Computed values

Ba5Al5Pb [P-6m2]
functional: r²SCAN
relative change in cell parameter a (%) for a relative volume change of 1%: 0.35
% change in c per 1% change in cell volume: 0.30

hexagonal Sc₂SbTe [P6₃/mmc]
functional: r²SCAN+rVV10
relative change in cell parameter a (%) for a relative volume change of 1%: 0.36
% change in c per 1% change in cell volume: 0.28

orthorhombic CuSiO₃ [Pmma]
functional: r²SCAN+rVV10
relative change in cell parameter a (%) for a relative volume change of 1%: 0.61
per cent change in b-axis length for a unit-cell volume change of 1 per cent: 0.06
% change in c per 1% change in cell volume: 0.33

zircon-type ZrSiO₄
functional: r²SCAN
relative change in cell parameter a (%) for a relative volume change of 1%: 0.40
% change in c per 1% change in cell volume: 0.21

Cr2AlC [R-3m]
functional: r²SCAN
relative change in cell parameter a (%) for a relative volume change of 1%: 0.34
% change in c per 1% change in cell volume: 0.32

tetragonal GeSi₃ [P4̄m2]
functional: r²SCAN
relative change in cell parameter a (%) for a relative volume change of 1%: 0.34
% change in c per 1% change in cell volume: 0.33

orthorhombic CoSc₃C₄ [Immm]
functional: r²SCAN
relative change in cell parameter a (%) for a relative volume change of 1%: 0.35
per cent change in b-axis length for a unit-cell volume change of 1 per cent: 0.31
% change in c per 1% change in cell volume: 0.34

triclinic Be₂(BO₃)(OH)·H₂O [P1]
functional: r²SCAN+rVV10
relative change in cell parameter a (%) for a relative volume change of 1%: 0.10
per cent change in b-axis length for a unit-cell volume change of 1 per cent: 0.11
% change in c per 1% change in cell volume: 0.80

tetragonal MnAg₂GeS₄ [I4̄]
functional: r²SCAN
relative change in cell parameter a (%) for a relative volume change of 1%: 0.31
% change in c per 1% change in cell volume: 0.38

tetragonal Rh₂LaSi₂ [I4/mmm]
functional: r²SCAN
relative change in cell parameter a (%) for a relative volume change of 1%: 0.20
% change in c per 1% change in cell volume: 0.59

tetragonal GaZn₂CuTe₄ [I4̄2m]
functional: r²SCAN+rVV10
relative change in cell parameter a (%) for a relative volume change of 1%: 0.34
% change in c per 1% change in cell volume: 0.33

monoclinic BaSb₂B₄O₁₂ [C2/c]
functional: r²SCAN
relative change in cell parameter a (%) for a relative volume change of 1%: 0.08
per cent change in b-axis length for a unit-cell volume change of 1 per cent: 0.18
% change in c per 1% change in cell volume: 0.65

Pb2ZrTiO6 [R3m]
functional: r²SCAN
relative change in cell parameter a (%) for a relative volume change of 1%: 0.28
% change in c per 1% change in cell volume: 0.45

rhombohedral PbK₄F₆ [R3̄c]
functional: r²SCAN
relative change in cell parameter a (%) for a relative volume change of 1%: 0.41
% change in c per 1% change in cell volume: 0.17

Ca6GaN5 [P63/mcm]
functional: r²SCAN
relative change in cell parameter a (%) for a relative volume change of 1%: 0.32
% change in c per 1% change in cell volume: 0.35

HfTi5N5 [C2/m]
functional: r²SCAN
relative change in cell parameter a (%) for a relative volume change of 1%: 0.36
per cent change in b-axis length for a unit-cell volume change of 1 per cent: 0.28
% change in c per 1% change in cell volume: 0.36

orthorhombic WHfMn₂O₈ [Cmmm]
functional: r²SCAN+U
relative change in cell parameter a (%) for a relative volume change of 1%: 0.23
per cent change in b-axis length for a unit-cell volume change of 1 per cent: 0.67
% change in c per 1% change in cell volume: 0.10

Sr2NdSbO6 [P21/c]
functional: r²SCAN
relative change in cell parameter a (%) for a relative volume change of 1%: 0.33
per cent change in b-axis length for a unit-cell volume change of 1 per cent: 0.31
% change in c per 1% change in cell volume: 0.34

Pd5TlAs [P4/mmm]
functional: r²SCAN
relative change in cell parameter a (%) for a relative volume change of 1%: 0.32
% change in c per 1% change in cell volume: 0.35

VPd2 [Immm]
functional: r²SCAN
relative change in cell parameter a (%) for a relative volume change of 1%: 0.39
per cent change in b-axis length for a unit-cell volume change of 1 per cent: 0.26
% change in c per 1% change in cell volume: 0.35

monoclinic TaInO₃ [C2/m]
functional: r²SCAN
relative change in cell parameter a (%) for a relative volume change of 1%: -0.04
per cent change in b-axis length for a unit-cell volume change of 1 per cent: 0.21
% change in c per 1% change in cell volume: 0.88

tetragonal SnBa₃O₅ [I4/mcm]
functional: r²SCAN
relative change in cell parameter a (%) for a relative volume change of 1%: 0.41
% change in c per 1% change in cell volume: 0.18

La2NiO4 [I4/mmm]
functional: r²SCAN+U
relative change in cell parameter a (%) for a relative volume change of 1%: 0.36
% change in c per 1% change in cell volume: 0.27

NiPt2O6 [P-31m]
functional: r²SCAN+U
relative change in cell parameter a (%) for a relative volume change of 1%: 0.16
% change in c per 1% change in cell volume: 0.68